- m-HfO<sub>2</sub>, complex of interstitial hydrogen and niobium incorporated on the hafnium sublattice (H<sub>i</sub>–Nb<sub>Hf</sub>), charge -1, spin 1/2, about C1 symmetry, nucleus: Hf with 7 O at 2.01 to 2.27 Å, 3.9 Å from the atom with the most spin: DFT-HSE06 (remark: hardly checked against measurements for such a metal; the isotropic part lacks core polarization) ¹⁷⁷Hf isotropic hyperfine parameter a<sub>iso</sub> 5.77 MHz, axial part (A∥ − A<sub>iso</sub>)/2 of the ¹⁷⁷Hf hyperfine tensor 0.37 MHz